Computed values

## monoclinic HfO2 (P21/c), Hf vacancy defect, overall spin moment 1 μB when the defect charge is -1, 0 μB when it is -2, metastable arrangement when it is -2
HSE06 hybrid DFT results
remark: one charge is never the lowest (negative U); one vibration describes it poorly; the host also self-traps holes; such barriers missed their lab check, and real ones can be far lower
Marcus activation energy for hole capture by the defect in charge state -2: 0.05 eV

## (NH3)_S in free-standing monolayer 2H-MoS2
r2SCAN+rVV10+SOC results
remark: the same atoms are lower as another defect; such values missed their lab check
charge-state transition level (+1/0) referenced to the VBM: 0.24 eV
donor ionization energy (+1/0): 1.49 eV
(+1/0) charge transition level relative to the vacuum level: -5.88 eV
acceptor ionization energy (0/−1): 1.60 eV
charge-state transition level (0/−1) under the CBM: 0.13 eV
(0/-1) charge transition level relative to the vacuum level: -4.52 eV

## SnZnY (P63/mmc), r²SCAN geometry
r2SCAN+SOC + Boltzmann transport with a constant relaxation time results
remark: the same calculation in r2SCAN missed its lab check on Hall coefficients for a constant mean free path
low-field Hall coefficient R0 for H ∥ a at T = 295 K: -9.03 ×10⁻¹⁰ m³/C
low-field ordinary Hall coeff. (295 K, B ∥ c, n-type negative): 10.4 ×10⁻¹⁰ m³/C
low-field ordinary Hall constant at 295 K, averaged over field directions (positive if hole-like): -2.55 ×10⁻¹⁰ m³/C

## two-atom system of uncharged He and Lu in free space, lowest electronic state found, unrestricted calculation
scalar-relativistic r2SCAN results
S² expectation value at an internuclear distance of 0.1 Å: 4.26
S² expectation value at an internuclear distance of 0.125 Å: 4.24
S² expectation value at an internuclear distance of 0.15 Å: 4.19
S² expectation value at an internuclear distance of 0.2 Å: 4.04
S² expectation value at an internuclear distance of 0.25 Å: 3.93
S² expectation value at an internuclear distance of 0.3 Å: 3.77

## Mo(NMe2)4 adsorbed on TiN(111), with a full layer of O in the places of the next N, coverage 1.08 per nm², intact
vdW-DF2 results
remark: an idealized termination; a bond of the surface opens
closest bonding distance of adsorbate N to surface Ti: 2.12 Å

## amorphous In2O3, O atom (of a hydroxyl; neighbours In at 2.20 Å (which has 5 O), In at 2.21 Å (5 O), In at 2.62 Å (6 O); H at 0.995 Å; 1.0 Å from the defect) at interstitial H (charge +1; as a hydroxyl; nearest metals In at 2.6 Å, In at 2.7 Å, In at 2.8 Å, In at 2.9 Å and In at 3.1 Å)
LAK with a full core hole on r2SCAN geometries results
remark: such values missed their lab check; a learned potential made the glass
O K-edge absorption onset shift relative to the same atom without the defect: 2.27 eV
O K-edge XAS spectral centroid relative to that of the same atom in the absence of the defect: 1.14 eV

## the reaction SiBrCl3* → SiCl3* + Br* on Si-terminated TaSi2(10-12)
harmonic transition-state theory on rev-vdW-DF2 results
remark: this method missed its lab check on barriers
lg(k_fwd/s⁻¹) at 200 °C: 8.4
lg(k_fwd/s⁻¹) at 300 °C: 9.2
lg(k_fwd/s⁻¹) at 400 °C: 9.6
log10 of the backward rate constant in site⁻¹ s⁻¹ at 300 °C and unit coverages: -1.5
log10 of the reactive sticking coefficient at 300 °C: -3.9

## gas-phase reaction WBr3 → WBr2 + Br
a collision-limit estimate on ωB97M-V//PBE0-D3(BJ) results
remark: not checked against measurements; a ground state's spin is unsure
log10 of an upper bound on the high-pressure rate constant in s⁻¹ at 200 °C: -22.1
log10 of an upper bound on the high-pressure rate constant in s⁻¹ at 300 °C: -15.2
log10 of an upper bound on the high-pressure rate constant in s⁻¹ at 400 °C: -10.4